First-principles data

compound & space group & theory & remark & result \\
\hline
ordered Rb₀.₂₅K₀.₇₅H & Pm-3m, no. 221 & DFT (r2SCAN) & - & r2SCAN gap without the coupling 3.54 eV \\
Ba₃Mg₈Zn & R3m, no. 160 & DFT (r2SCAN) & - & density 2.97 g/cm³ \\
TmCuPb & P6₃mc, no. 186 & DFT (r2SCAN) & - & shear modulus 52.6 GPa; Young's modulus 129 GPa; Poisson ratio 0.23; density 11.3 g/cm³; hydrostatic bulk modulus 79.3 GPa; universal anisotropy index 0.15 \\
SrZrPt₂Ga₂ & P-3m1, no. 164 & DFT (r2SCAN) & - & mean interband ε2 from 800 to 2500 nm 20 \\
Zn₂Ga₃Al₆ & R-3m, no. 166 & DFT (r2SCAN) & - & formation energy 0.07 eV per atom \\
HoSI & Pmmn & r2SCAN+rVV10 shifted to the HSE06 gap & 4f levels left out & onset of direct absorption at 1 per μm 3.79 eV; calculated onset above band gap 0.33 eV; onset of direct absorption at 10 per μm 3.99 eV; direct absorption at 589 nm 0.00 per μm; efficiency of an ideal solar cell 0.5 μm thick by direct absorption 0.3 % \\
Cu2Al & Cmcm & DFT (r2SCAN) & - & reflectance (450 nm) 57 %; reflectance (550 nm) 49 %; reflectance (633 nm) 43 %; reflectance (650 nm) 46 % \\
MgPtCuAl & F-43m, no. 216 & DFT (r2SCAN) & - & states at Fermi level with spin-orbit coupling 0.28 per eV per atom; cohesive energy with spin-orbit coupling 4.22 eV/atom \\